DFT results

Formula & Space group & Case & measured & Theory & Remark & Result \\
\hline
ordered Hf₀.₅Ti₀.₅N & C2/m, No. 12 & - & - & MACE-MPA-0 (machine-learned potential) & - & bulk modulus 256 GPa \\
Cu1 Ni1 & Pm3̄m, No. 221 & - & - & EAM (force field) & - & ΔE (vs. P4/nmm phase) 55.57 meV/atom \\
As1 B4 N3 & Cm, No. 8 & - & - & r2SCAN & - & calculated minimum direct band gap 0.436 eV \\
InGa2P3 & P3m1 & -3% uniaxial strain along [0001], other dimensions held & - & revPBE+D3(BJ)+SOC & - & calculated electronic band gap 1.09 eV \\
O6 Pb1 Sr2 Zr1 & Pmm2, No. 25 & - & - & PBE & - & hole effective mass (harmonic mean over directions) 1.881 m0 \\
Ca1 Cl5 Ti1 & C2/c, No. 15 & -0.75% axial strain in the [001] direction & - & PBEsol & - & volume per atom 25.6 Å³ per atom \\
Al1 Ga1 In1 P3 & Imm2, No. 44 & - & - & PET-OMAD-S (machine-learned potential) & without LO-TO splitting & highest optical phonon frequency at Γ 422 cm-1 \\
Li2TaPO6 & R-3 & - & - & PBE & - & volume per atom 9.1 Å³ per atom \\
h-BN & P63/mmc & -2.4% uniaxial strain along [0001] & unstrained BN (h-BN, P63/mmc): band gap = 5.9 eV (approximate) & PBE0@PBE & - & calculated electronic band gap 5.33 eV \\
Ni3Au & Pm-3m & - & - & PBEsol & - & bulk modulus 209 GPa \\
PZT 50/50 & Pmm2, No. 25 & Pm before optimization & - & PBEsol+U & - & volume per atom 13.6 Å³ per atom \\
Mn2Pd & P-3m1 & - & - & PBE & doubtful & density ρ 9.680 g/cm³; ⟨d_NN⟩ 2.449 Å; lattice parameter along the a axis 2.603 Å; c 6.323 Å; mean distance d_avg of the 12 nearest atoms from the Mn site 2.570 Å \\